- HfZrN2O (I4mm), at p = 12 GPa: HSE calculated band gap 2.95 eV
- BaBi5 (C2/m): HSE calculated band gap 0.00 eV
- aluminium monoxycarbide (I-42d): GGA-PBEsol calculated band gap 1.76 eV
- K2Li2TiSe4 (C222): B3LYP calculated band gap 3.08 eV
- BeCd2Se3 (P3m1): GGA-PBEsol calculated band gap 0.86 eV
- Zr4NiGa (I422): GGA-PBEsol calculated band gap 0.00 eV
- GaAl3N3As (Pm), uniaxial [100] strain of +1.6%, laterally clamped: MS-PBEl calculated band gap 0.00 eV
- Ga2AlNAs2 (I-4m2), at p = 10 GPa: r²SCAN calculated band gap 0.52 eV
- BaLaNO (R3m): r²SCAN calculated band gap 1.24 eV
- AgSn2Sb (R3m): r²SCAN calculated band gap 0.00 eV
- InAlGa2TeSe3 (Cm), (100)-plane biaxial strain: +0.8%: r2SCAN+D3(BJ) calculated band gap 1.00 eV
- HfFe5 (F-43m), +1.2% axial strain in the [110] direction: OFR2 calculated band gap 0.00 eV